GGA-PBE run on permingeatite (Cu3SbSe4) finished: electronic DOS in a window of about ±0.4 eV centered on the Fermi energy = 0.439 states/eV per atom
GGA-PBEsol run on ZrHfCN in No. 156 finished: electronic DOS in a window of about ±0.4 eV centered on the Fermi energy = 0.315 states/eV per atom
WC run on Al2Ta7TiC6 in No. 156, C-site N (site 2 of 6), x_N = 16.7% finished: electronic DOS in a window of about ±0.4 eV centered on the Fermi energy = 0.355 states/eV per atom
GGA-PBE run on beta-MoB2 finished: electronic DOS in a window of about ±0.4 eV centered on the Fermi energy = 0.293 states/eV per atom
revPBE run on PdSi in No. 198 (remark: doubtful: the average over energy may be far from the value at the Fermi level itself, and can even change the other way) finished: electronic DOS in a window of about ±0.4 eV centered on the Fermi energy = 0.385 states/eV per atom
DFT-LDA run on BaAl4 in I4/mmm, neutral Al vacancy (5-fold site), under +1.5% of biaxial strain in the (001) plane, 25-atom cell finished: electronic DOS in a window of about ±0.4 eV centered on the Fermi energy = 0.348 states/eV per atom
WC run on PdIr2PtGe2Si2 in No. 6 finished: electronic DOS in a window of about ±0.4 eV centered on the Fermi energy = 0.182 states/eV per atom
GGA-PBE run on MnCoLuSi2 in No. 119, neutral Lu-on-Co antisite defect, periodic cell with 25 atoms (remark: doubtful) finished: electronic DOS in a window of about ±0.4 eV centered on the Fermi energy = 0.726 states/eV per atom, spin polarization P close to the Fermi level = -22.56 %, total magnetization of the cell = 8.156 Bohr magnetons, largest on-site spin moment = 1.951 Bohr magnetons
PBE+D3(BJ) run on CaSi2 in Fddd (remark: doubtful) finished: electronic DOS in a window of about ±0.4 eV centered on the Fermi energy = 0.273 states/eV per atom
GGA-PBEsol run on C15 Laves phase Pd2Ba, neutral N interstitial, periodic cell with 24 atoms (remark: doubtful) finished: electronic DOS in a window of about ±0.4 eV centered on the Fermi energy = 0.312 states/eV per atom
GGA-PBE run on Hf5Al2C3 in R-3m, Ta substituting for Hf (site 1 of 3), 20% Ta finished: electronic DOS in a window of about ±0.4 eV centered on the Fermi energy = 0.310 states/eV per atom
GGA-PBE run on Ni3PtSi4 in No. 26, neutral Ni-on-Si antisite defect (site 3 of 4), periodic cell with 32 atoms finished: electronic DOS in a window of about ±0.4 eV centered on the Fermi energy = 0.360 states/eV per atom
TPSS run on Cd4AgAuLi2 in No. 160, neutral Li-on-Ag antisite defect, periodic cell with 32 atoms finished: electronic DOS in a window of about ±0.4 eV centered on the Fermi energy = 0.313 states/eV per atom
r2SCAN meta-GGA run on ordered Sn0.5Ge0.25Si0.25 in No. 156, Sn-site Bi (next to 4 Sn), x_Bi = 25% finished: electronic DOS in a window of about ±0.4 eV centered on the Fermi energy = 0.335 states/eV per atom
GGA-PBE run on ordered Hf0.6Zr0.4N in No. 12, Zr-site Nb, 1 out of 6 finished: electronic DOS in a window of about ±0.4 eV centered on the Fermi energy = 0.333 states/eV per atom
GGA-PBEsol run on V5S4 in No. 87, S-site Se, 1 out of 12 finished: electronic DOS in a window of about ±0.4 eV centered on the Fermi energy = 0.623 states/eV per atom